Calculations on HgCu2SiS2TeSe (space group P1, #1) with HSE06 yield an E_mix (ref. Cu2HgSiS2Se2 and Cu2HgSiS2Te2, both C2) of 5.154 meV per atom.